DFT results

* an N vacancy near the interface of pseudomorphic Al0.5Ga0.5N on GaN(0001), 6.1 Å into the GaN from interface 2, the N face, (000-1), of GaN against Al0.5Ga0.5N, at a site bonded to 4 Ga: HSE06 (remark: one site in one model; this method missed its lab check) ε(+1/0) − E_VBM, Al0.5Ga0.5N 3.32 eV, E_CBM(Al0.5Ga0.5N) − ε(+1/0) 0.82 eV, ε(0/-1) − E_VBM, GaN 3.16 eV, E_CBM(GaN) − ε(0/-1) 0.05 eV, ε(0/-1) − E_VBM, Al0.5Ga0.5N 3.39 eV, E_CBM(Al0.5Ga0.5N) − ε(0/-1) 0.76 eV